{"formula": "amorphous form of InGaZnO4", "case": "O atom (bonded to 1 In, 2 Ga and 1 Zn; 3.67 Å from the defect) at an O vacancy holding two H (charge 0; as two H on metals; the missing O was bonded to 2 Ga and 1 Zn; nearest metals Ga at 1.9 Å, Zn at 2.1 Å, Ga at 2.5 Å, Ga at 3.1 Å and Zn at 3.4 Å)", "xc": "LAK on r²SCAN geometries", "remark": "such values missed their lab check; a learned potential made the glass", "¹⁷O QCC (C_Q) [MHz]": -3.01}